Computed values

Task: estimate the transition-state theory on rev-vdW-DF2//r²SCAN+rVV10 result for the reaction Si(nPr)(OMe)3 → Si(nPr)(OMe)2* + OMe* (Si(nPr)(OMe)3 = trimethoxy(propyl)silane) on hydroxylated m-ZrO₂(-111) with 4.5 bridging OH/nm² (1.33 nm² surface unit cell, gas-phase pressure of 10 Pa) (remark: this method missed its lab check on sticking probabilities; includes a rearrangement of the surface; with estimated vibrations).
Answer: base-10 logarithm of the unimolecular rate constant from the adsorbed state in s⁻¹ at 250 °C 6.5

Q: What does r²SCAN ΔSCF on r²SCAN+rVV10 geometries give for a C atom (in CO2; bonded to 2 O, and to O of the surface) of reacted CO2 (inserted into a surface Si-O bond) on non-crystalline SiO₂ carrying 4.1 OH per nm² of surface (θ = 0.69 nm⁻²) (remark: its lab check passed, but had no case like this; one small patch, and a learned potential made the glass; the surface is metastable, as it has a lower form; other products may be lower; less sure, as electrons probably drifted into a level that the hole pulls down)?
A: The C 1s core-electron binding energy (CEBE) from the adsorbate-free substrate's vacuum level on a scale anchored to one measured line is 296.73 eV.

Q: What does HSE06 ΔSCF give for a Si atom (bonded to 4 O at 1.60 to 1.63 Å; 6.2 Å into the amorphous SiO2 from the interface) in a stack of nitrided SiO2 on Si0.75Ge0.25(110) strained to Si (remark: atoms' shifts narrowly missed their lab check; one small model of the interface; the frozen core made Si's shifts 12% too large in test molecules; includes this model's interface dipole)?
A: The Si 2p BE shift (reference: mean peak position inside the Si₀.₇₅Ge₀.₂₅) is 3.92 eV.

Task: estimate the optB88-vdW//r²SCAN+rVV10 result for the reaction NH2* + phenol → OPh* + NH3 on a-Si₃N₄ slab terminated by NH₂ (4.3 nm⁻²) and NH (4.3 nm⁻²) (1.16 nm² supercell) (remark: r2SCAN+rVV10 missed its lab check on barriers; its edge-sharing tetrahedra may be unusually reactive; one patch of a glass that a learned potential made; the slab has a lower form).
Answer: activation barrier from the adsorbed state 1.16 eV and energy of the transition state with respect to the separated reactants 0.00 eV

Q: What does r²SCAN+rVV10 give for tetragonal (P42/nmc) HfO₂ co-doped with 6.25 at.% Al and 6.25 at.% P (cation basis) (fully relaxed Hf₂₈Al₂P₂O₆₄ supercell, one special quasi-random structure) (remark: the tetragonal cell is distorted, and is tetragonal only on average)?
A: The average AIM (Bader) charge of Al is 2.59 e, the average AIM (Bader) charge of Hf is 2.74 e, the average AIM (Bader) charge of P is 3.87 e and the average AIM (Bader) charge of O is -1.40 e.

Task: estimate the HSE06//r²SCAN+rVV10 result for Si0.5Ge0.5(100)-(2×1), with one H on each dimer atom, after adsorbing 1.6 O per nm² (1.23 nm² cell) (remark: a rebuilt layer, which a real surface needn't reach; one random arrangement of the alloy; r2SCAN+rVV10 missed its lab check on level shifts).
Answer: valence band maximum of the slab relative to vacuum -5.33 eV and E_LUMO − E_vac of the slab -3.37 eV

Q: What does DFT (r2SCAN) give for an N atom (bonded to 5 Ti at 2.08 to 2.19 Å; 2.9 Å from the defect's centre; in the electrode's outer plane) at F on N's site (in the electrode's outer plane) in a stack of MIM structure with a monoclinic HfO₂(010) dielectric, TiN(001) electrodes and 3.7 × 10¹⁴ cm⁻² of excess O (remark: one small model of the interface)?
A: The Bader atomic charge QB(N) in the electronic ground state is -1.68 e.

Task: estimate the r²SCAN ΔSCF on r²SCAN+rVV10 geometries result for a surface W atom (bonded to 10 W, and to O and C of the adsorbate; level with the adsorbate-free surface's top heavy atom; one of 3 alike) beside the adsorbed product of the step Mo(CO)6 → Mo(CO)5* + CO* on bare W(110) (coverage 0.88 per nm²) (remark: its lab check passed, but had no case like this; the product may have lower forms).
Answer: binding energy Eb of the tungsten 4f7/2 level with respect to the Fermi energy after calibration to one experimental line 31.44 eV, W 4f7/2 CLS relative to the substrate component 0.05 eV, W 4f7/2 initial-state shift vs. the substrate line 0.14 eV and relaxation contribution to the W 4f7/2 chemical shift with respect to the substrate peak -0.09 eV

Q: What does LAK on r²SCAN geometries give for an O atom (bonded to 3 In and 1 Zn; 3.35 Å from the defect) at an O vacancy (charge +2; the missing O was bonded to 3 In and 1 Zn; nearest metals Zn at 2.1 Å, In at 2.2 Å, In at 2.5 Å, In at 2.7 Å and Zn at 3.4 Å) in amorphous indium zinc oxide with an atomic In:Zn ratio of 1:1 (remark: such values missed their lab check; a learned potential made the glass)?
A: The ¹⁷O quadrupole coupling C_Q (eQV_zz/h) is -4.40 MHz.

Task: estimate the HSE06 ΔSCF result for a Hf atom (bonded to 7 O at 2.03 to 2.22 Å; 6.1 Å into the amorphous Hf0.5Zr0.5O2 from the interface) in a stack of amorphous SiO₂ with an amorphous Hf₀.₅Zr₀.₅O₂ overlayer (remark: atoms' shifts narrowly missed their lab check; one small model of the interface; the frozen core made Hf's shifts 21% too large in test molecules).
Answer: Hf 4f binding energy shift relative to the average inside the amorphous Hf₀.₅Zr₀.₅O₂ -0.14 eV

Task: estimate the r²SCAN ΔSCF result for a vacancy–Si defect pair (VO–SiGe) in rutile GeO₂ (charge 0, atom: Si with 5 O at 1.67 to 1.76 Å, part of the defect) (remark: such values missed their lab check; the frozen core may make Si's shifts 10 to 20% too large).
Answer: ΔEB(Si 2p) relative to Si_Ge (q = 0) 0.03 eV, initial-state component of the Si 2p XPS chemical shift, referenced to silicon substituting for germanium in the 0 charge state 0.04 eV and final-state relaxation contribution to the Si 2p BE shift (reference: Si on the Ge sublattice at charge 0) -0.01 eV

Q: What does r²SCAN-D4/SMD//B3LYP-D4 give for the aqueous reaction HF + Si(OH)3(OGe(OH)3) → Si(OH)4 + GeF(OH)3 (undissociated molecules at 1 mol/L in pure water, no explicit solvent) (remark: checked against only a few measurements; the continuum hydrates HF too weakly)?
A: The ΔG of reaction (25 °C) is -28.9 kJ/mol.

Task: estimate the DFT (r2SCAN) result for an O atom (bonded to 4 In; 3.05 Å from the defect) (the higher in coupling of 2 such) at an O vacancy holding two H (charge +2; as one H on metal and a hydroxyl; the missing O was bonded to 3 In; nearest metals In at 1.8 Å, In at 2.2 Å, In at 2.3 Å, In at 3.7 Å and In at 3.7 Å) in amorphous indium gallium oxide with an atomic In:Ga ratio of 3:1 (remark: such values missed their lab check; a learned potential made the glass).
Answer: ¹⁷O quadrupole coupling C_Q (eQV_zz/h) 2.48 MHz and EFG tensor asymmetry 0.83

Task: estimate the r²SCAN ΔSCF on HSE06 geometries result for a Ge atom (bonded to 2 O at 1.76 to 1.79 Å and 2 Ge at 2.44 to 2.54 Å; 0.5 Å into the amorphous GeO2 from the interface) in a stack of GeO₂ on (001) germanium (model 2) (remark: atoms' shifts narrowly missed their lab check; one small model of the interface; includes this model's interface dipole).
Answer: germanium 2p binding energy minus its average over the interior of the Ge layer 0.79 eV

Q: What does binary-encounter-Bethe (BEB) theory on Hartree-Fock orbitals with an ωB97M-V threshold give for gaseous LuS (name: lutetium monosulfide) (remark: not checked against measurements; Hartree-Fock's electronic state may differ from DFT's)?
A: The electron-impact TICS at 8 eV is 0.242 Å², the electron-impact TICS at 10 eV is 1.49 Å², the electron-impact TICS at 12 eV is 3.12 Å², the electron-impact TICS at 15 eV is 5.08 Å², the electron-impact TICS at 20 eV is 7.19 Å² and the electron-impact TICS at 30 eV is 9.26 Å².

Q: What does ωB97M-V//r²SCAN+rVV10 give for AlMe2Cl adsorbed on bare 4H-SiC(11-20) (coverage 0.93 per nm², intact) (remark: the same calculation in r2SCAN+rVV10 missed its lab check)?
A: The adsorption energy relative to ½ [AlMe2Cl]2 is -2.82 eV.